formula; functional; remark; result; lab value
cubic CdO(100) with a tetragonal RuO2(100) overlayer; r2SCAN+rVV10 with HSE06 band edges; this method failed a lab check: a barrier's change between two metals on one substrate; "n-type SBH -0.27 eV; p-type SBH 1.15 eV"; -
hexagonal MoSe2(0001) with a cubic Al(111) overlayer; r2SCAN+rVV10 with HSE06 band edges; this method failed a lab check: a barrier's change between two metals on one substrate; "n-type SBH 0.55 eV; p-type SBH 0.85 eV"; -
Ta2O5(100)/Ta(110) interface; r2SCAN+rVV10 with HSE06 band edges; -; n-type SBH 1.09 eV; Ta on Ta2O5: Schottky barrier for electrons = 1.1 eV (plasma-anodized film)
baddeleyite-type HfO2(001)/Pt(111) interface; r2SCAN+rVV10 with HSE06 band edges; -; n-type SBH 2.38 eV; Pt on HfO2: Schottky barrier for electrons = 3.3 eV (film, from band gap minus valence band offset, XPS)